{"compound": "V_In with 3 added H near the a-HfO₂/a-In₂O₃ interface", "system": "3.0 angstroms inside the In₂O₃ (amorphous) from interface 1", "method": "HISS", "remark": "one site in one model; a metastable level in HSE06; the glass itself may hold the carrier; includes a wider rearrangement of the stack; an unsure charge correction; the same calculation in HSE06 missed its lab check", "E(+6/+4) − EV, with EV of amorphous In₂O₃ [eV]": 2.51}